Simulation summary

Crystal; Space group; Functional; Result
C5H12CuN2O4; P-1, triclinic; HSE; calculated direct band gap 3.97 eV
Rh2NiBa; R3m, rhombohedral; r²SCAN; "principal EFG component Vzz at the Ba site -15.9 ×10²¹ V/m²; electric field gradient asymmetry η at the barium nucleus 0.00; Ba NQCC (absolute value) 90.5 MHz; highest Ba NQR frequency 45.2 MHz; principal EFG component Vzz at the Ni site 2.47 ×10²¹ V/m²; electric field gradient asymmetry η at the nickel nucleus 0.00"
Th3Sb4; I-43d, cubic; r²SCAN+rVV10; "ΔE_hull 0.0 meV per atom; cohesive energy of the solid 5.44 eV atom⁻¹; ρ 9.39 g/cm^3; E_form (SOC) -1.120 eV atom⁻¹"
Ti3P-type Ta3Si; -; r²SCAN; "Fermi-level DOS projected onto Ta 5d orbitals (per eV per Ta atom) 0.57; Fermi-level DOS projected onto Si 3p orbitals (per eV per Si atom) 0.073"
Tl6Te3S; C2/m; r²SCAN+rVV10; "color coordinate L* 76; a* (CIELAB colour) -2; CIELAB b* 0.00; CIELAB chroma C* 2"
Fe4Zr3Ge2Si2; Immm, orthorhombic; r²SCAN; "average Bader charge of Zr 1.54 e; average Bader charge of Fe -0.18 e; average Bader charge of Ge -1.23 e; average Bader charge of Si -0.73 e"
Au3Sb2; P-3m1; r²SCAN; ρ × λ (worst axis) 12.1 ×10⁻¹⁶ Ω m²
In2PbNaI6; R3, rhombohedral; r²SCAN+rVV10; calculated E_gap 0.00 eV
HfNbGa; P4/nmm; r²SCAN; "minimum Nb–Nb interatomic distance 2.71 Å; closest Nb–Ga contact distance 2.79 Å; closest Hf–Ga contact distance 2.80 Å"
AuYBaSe2S; Cmcm, orthorhombic; HSE; calculated E_gap 1.97 eV
OsCdPb2O6; P2_1/c, monoclinic; r²SCAN; on-site magnetic moment m_Os 0.97 μ_B
AgIrF5; C2/c; r²SCAN; C46 1.8 GPa
AgNi6Fe; P4/mmm, tetragonal; r²SCAN; "unscreened plasma frequency 6.14 eV; root-mean-square Fermi velocity 4.67 ×10⁵ m/s; resistivity–mean free path product (ρλ) 8.21 ×10⁻¹⁶ Ω m²; smallest intraband plasma frequency 5.96 eV; maximum plasma frequency 6.23 eV; figure of merit ρλ along the optimal transport axis 7.70 ×10⁻¹⁶ Ω m²"
Al8Co4Sr; I4/mmm, tetragonal; r²SCAN; "ε2^inter(3 eV) 19; ε2^inter(5 eV) 11"
UScBr6; C2/m, monoclinic; r²SCAN+rVV10; m*h (∥ [101]) 15 m_e
Ga3Zr2Hf3; P6_3/mcm, hexagonal; r²SCAN; "Fermi-level DOS projected onto Hf 5d orbitals (per eV per Hf atom) 0.83; Fermi-level DOS projected onto Zr 4d orbitals (per eV per Zr atom) 0.91; Fermi-level DOS projected onto Ga 4s orbitals (per eV per Ga atom) 0.007; Fermi-level DOS projected onto Ga 4p orbitals (per eV per Ga atom) 0.12"